Crystal & Symmetry & System & Method & Remark & Electron effective mass m* [m₀] & observed \\
\hline
C$_{6}$H$_{4}$BCl$_{3}$N$_{2}$Se & C2/m & under 3 GPa pressure & rVV10 & - & 2.32 & - \\
tellurobismuthite (Bi$_{2}$Te$_{3}$) & - & uniaxial strain ∥ [0001]: +0.8% & HISS & - & 0.13 & unstrained Bi2Te3 (tetradymite, R-3m): electron mass = 0.58 m_e (density-of-states) \\
C$_{4}$H$_{5}$N$_{3}$S & P$\bar{1}$ & - & rVV10 & - & 1.92 & - \\
rhombohedral SnGeSc4Te8 & R3m, #160 & - & HSE & doubtful & 0.76 & - \\
BaLi2GeS4 & P-42c & - & GGA-PBEsol & - & 0.37 & - \\
SrBi$_{2}$TiO$_{6}$ & R3 & under 3 GPa pressure & TPSS & - & 1.63 & - \\
TiNiCl$_{6}$ & P$\bar{3}$1m & - & HLE16 & doubtful & 4.71 & - \\
mixed-valence perovskite CsAuBr3 & - & - & DFT-LDA & - & 0.18 & - \\
LiNb$_{13}$O$_{33}$ & C2/m & [100], [010] shear strain component = +2.25% & BEEF-vdW & doubtful: the cells may differ in a second way, such as a distortion that only some of them made, so their differences needn't come from the stated change & 0.88 & - \\
wurtzite ZnSe & P63mc & -3% uniaxial strain along [11-20] & GLLB-SC & - & 0.12 & unstrained ZnSe (F-43m): electron mass = 0.147 m_e (single crystal, polaron mass, two-photon magnetoabsorption) \\
β′-MoO$_{3}$ & - & under 4.5 GPa pressure & GGA-PBEsol & doubtful & 0.64 & - \\
Ba2In2O5 & Ima2 & - & GGA-PBEsol & - & 0.25 & - \\